| Crystal | Symmetry | Case | Theory | Remark | Result |
|---|---|---|---|---|---|
| hfac (hexafluoroacetylacetonate) H-loss step Rh(hfac)(CO)$_{2}$* → Rh(CF$_{3}$C(O)CC(CF$_{3}$)O)(CO)$_{2}$* + H* on Rh(111) precovered with 11.4 Al per nm² | - | 1.57 nm² cell, hfac: hexafluoroacetylacetonate | RPBE//rev-vdW-DF2 | the layer has a lower arrangement that the search missed; the surface itself rearranges; the layer rearranges into a higher form than its reference, and a lower one may exist; the search may have missed a lower arrangement of the layer; it binds differently on the clean surface | coverage-induced shift of the transition-state energy from its clean-surface value, both relative to the gas phase -1.70 eV |
| wurtzite GaN | P63mc | Al on Ga's site next to F on N's site, charge +1, spin 1/2, about Cs symmetry, nucleus: N with 4 Ga at 1.94 to 1.95 Å, 1.94 Å from the atom with the most spin, mean of 2 alike | r²SCAN on HSE06 geometries | this charge is never the stable one; in a test radical the isotropic part was over 25% off the all-electron value | isotropic hyperfine parameter A$_{iso}$ of ¹⁴N 20.5 MHz; nitrogen-14 anisotropic hyperfine parameter (A∥ − a)/2 2.38 MHz |
| monoclinic ZrO2 | P21/c | Zn on Zr's site, net spin 1 μB at charge -1 and 0 μB at charge -2 | r2SCAN | one charge is never the lowest (negative U); the host also self-traps holes; such energies were too low in their lab check | vertical optical transition energy for hole ionization at q = -1 1.51 eV |
| lone Sc atom on a substrate-free pristine 1T-HfS$_{2}$ single layer | - | - | r²SCAN+rVV10 | not checked against measurements; assumes that the spin changes freely | ΔE‡ for passage through the sheet, relative to the landing site 3.37 eV |